Simulation summary

According to EAM (force field), Pd8NiPt3 (P1) has an average volume per atom of 14.5 Å³/atom.
According to PBEsol, titanium incorporated on the cadmium sublattice in NaCl-type cadmium monosulfide (1 out of 27) (remark: doubtful) has a substitution energy E_sub of -1.70 eV.
At the HSE06 level, chlorine incorporated on the nitrogen sublattice in tricopper nitride (Pm-3m) (1 out of 8) shows a substitution energy E_sub of 0.95 eV.
According to PBEsol+DMFT, Fe3Co4Si (I4/mmm) has a max. long-lived d moment (PM state) of 2.494 μB and a maximum instantaneous local moment of a d shell of 2.728 μB.
At the PET-MAD-S 1.6 (machine-learned potential) level, TiVMoPt (F-43m) shows a Hill shear modulus of 74.89 GPa, a modulus of elasticity (Hill average) of 200.0 GPa, an elastic constant C11 of 277.1 GPa, an elastic constant C12 of 165.0 GPa, an elastic constant C44 of 90.90 GPa and a Poisson's ratio νH in the Hill approximation of 0.335.
At the PBEsol level, Bi3Sb3Te8 (C2/m) shows a formation energy from the elements of -0.11 eV per atom.
At the HSE06 level, InSn2Te4 (I-42d) shows a calculated VBM–CBM gap of 0.00 eV.
At the r2SCAN+D3(BJ) level, Zr substituting for Ni in O1-NiO2 (P-3m1) (1 in 9) shows a length of lattice vector a of 2.825 Å, a doped-site bond distance d_avg, averaged over the 6 nearest neighbours of 2.071 Å and a lattice volume change on a per-atom basis of 6.241 %.
According to TM, TiV2MoO10 (P4) has a calculated largest energy gap near the Fermi level of 1.413 eV and a calculated energy gap between occupied and unoccupied states of 1.413 eV.
According to PBEsol, HfTiZnGa (100) (I-4m2) (8.2 Å slab) has a near-Fermi-level density of states (DOS, window half-width ≈ 0.2 eV) of 1.042 states/eV per atom.
According to HSE06, Ca4Mg6Zn3In (P1) has a near-Fermi-level density of states (DOS, window half-width ≈ 0.4 eV) of 0.443 states/eV per atom and a formation energy referenced to the C2/m phases of Ca2Mg3Zn2 and Ca2Mg3In2 of 1.836 meV atom⁻¹.
At the r2SCAN level, MgLaNO (Pca21) shows a directional harmonic mean hole mass ⟨1/mh*⟩⁻¹ of 0.877 m0.
At the PBEsol level, a neutral gallium-on-vanadium antisite in L21 VRu2Ga (32 atoms per supercell) shows a near-Fermi-level density of states (DOS, window half-width ≈ 0.4 eV) of 0.412 states/eV per atom.
At the PBEsol level, cadmium(II) telluride shows a length of lattice vector a of 6.488 Å. As measured, it has a = 6.48 Å (β, cubic).
According to r2SCAN+D3(BJ)-ATM, Au substituting for Hg (site 3 of 3) in Hg3Zn3SeTe5 (Pm) (1 in 6) has a substitution energy E_sub of 0.71 eV.
At the PET-OMat-S (machine-learned potential) level, Zr2Cu2SiGeAs2 (P-4m2) shows an average volume per atom of 16.5 Å³/atom.
According to PBEsol, Hg2ZnSTe2 (P3m1) has a Hill shear modulus of 16.25 GPa, a modulus of elasticity (Hill average) of 43.92 GPa, an elastic constant C11 of 74.28 GPa, an elastic constant C12 of 36.87 GPa, an elastic constant C13 of 33.46 GPa and an elastic constant C33 of 87.27 GPa.
According to N12, a neutral fluorine vacancy (site 1 of 2) in lithium hexafluoroplatinate(IV) (P42/mnm) (36 atoms per supercell) has a total magnetization of the cell of 1 μB and a highest spin moment of any atom of 0.615 μB.
According to MS1, MoIr (Pmma) has a near-Fermi-level density of states (DOS, window half-width ≈ 0.4 eV) of 0.630 states/eV per atom.
According to optB88-vdW, Ca2ZrPt3Ge4 (P-4m2) has a near-Fermi-level density of states (DOS, window half-width ≈ 0.4 eV) of 0.457 states/eV per atom.
At the LDA level, a neutral Al vacancy in V7Al (Cmmm) (32-atom cell) shows a near-Fermi-level density of states (DOS, window half-width ≈ 0.4 eV) of 1.286 states/eV per atom.
According to PBEsol, a neutral sulfur interstitial in Nb6InS8 (P3) (30 atoms per supercell) has a near-Fermi-level density of states (DOS, window half-width ≈ 0.4 eV) of 0.313 states/eV per atom.
At the LDA level, hafnium incorporated on the zirconium sublattice in zirconium disulphide (P63mc) (1 out of 8) (remark: doubtful: it includes the strain energy of another functional's geometry) shows a substitution energy E_sub of 0.00 eV.
According to SevenNet-l3i5 (machine-learned potential), V3Rh7 (C2/m) (remark: doubtful: it relaxed to a cell whose proportions differ from the given one's by over 8%) has a wavenumber of the lowest-lying optical phonon at the Brillouin zone centre (negative if imaginary) of 48.35 cm⁻¹.